Formula	Symmetry	System	Functional	Remark	Result
Cs2SeI4	I4/mmm	(001)-plane biaxial strain: -2.4%	SOGGA	-	mean electronic relative permittivity 3.993; long-wavelength refractive index (mean over directions) 1.998
Ag2AlGaS4	I-4	-	DFT-PBEsol	-	mean electronic relative permittivity 6.726; long-wavelength refractive index (mean over directions) 2.594; birefringence (extraordinary less ordinary index) -0.052
CaSn4Se3S2	Cm	-	DFT-r2SCAN	doubtful	mean electronic relative permittivity 19.37; long-wavelength refractive index (mean over directions) 4.401
Zr4Rh4AsP3	P-43m	-	DFT-r2SCAN	-	mean electronic relative permittivity 14.89; long-wavelength refractive index (mean over directions) 3.859; birefringence (extraordinary less ordinary index) 0.000